| Compound | Symmetry | Method | Result | lab value |
|---|---|---|---|---|
| tetragonal Cd5S4Br2 | P-4m2, no. 115 | HSE06+D3 | mean atomic volume 27 Å^3/atom | - |
| hexagonal NaSrP (sodium strontium phosphide) | P-62m, no. 189 | r2SCAN, of the electrons alone, at long wavelengths | double refraction 0.009; refractive index 2.590 | - |
| hexagonal NaBeAs (sodium beryllium arsenide) | P6_3/mmc, no. 194 | r2SCAN, of the electrons alone, at long wavelengths | double refraction 0.410; refractive index 2.666 | - |
| Rb2Se2O5 | P1 | r²SCAN | formation energy -1.3 eV atom⁻¹ | - |
| cubic LiLuPd2 intermetallic | Fm-3m, no. 225 | a learned potential, quasi-harmonic to first order, on a structure that the potential relaxed and DFT didn't | thermal expansion coefficient along the c axis at 300 K from a machine-learned potential 13.9 ppm/K | - |
| rhombohedral Sr6Si2NH | R3, no. 146 | HSE | calculated band-gap energy 0.0 eV | - |
| Li2LaIn | Fm-3m | r2SCAN, quasi-harmonic to first order | αV/3 at 300 K (r2SCAN) 20.2 ppm/K; r2SCAN-calculated mean Grüneisen constant at 300 K 1.43; r2SCAN thermal pressure coefficient at 300 K 2.39 MPa/K | - |
| orthorhombic ReOs intermetallic | Pnma, no. 62 | r²SCAN | formation energy -0.1 eV atom⁻¹ | - |
| tetragonal Cs4RbAu2Cl3 (cesium rubidium gold chloride) | P4/mmm, no. 123 | HSE | calculated band-gap energy 1.6 eV | - |
| SnWO4 | P213 | HSE | calculated band-gap energy 4.7 eV | band gap = 2.6 eV (β, cubic) |
| tetragonal ordered Sr0.5Ca0.5SiP2 | I-4, no. 82 | r²SCAN | high-frequency dielectric constant ε∞ (r2SCAN) 8.71 | - |
| orthorhombic Na3BO3 (sodium orthoborate) | Cmc2_1, no. 36 | r²SCAN | magnetic moment 0.0 μB/atom | - |